Meep, on r2SCAN+rVV10 with the gap of HSE06 run on CuBiOS [P4/nmm], gap: HSE06, wavelength: 234, period: 100, width: 30, height: 150 finished: extinction ratio of the wire-grid polariser at a wavelength of 234 nm = 41.4 dB, wire-grid polarizer transmittance at 234 nm = 38 %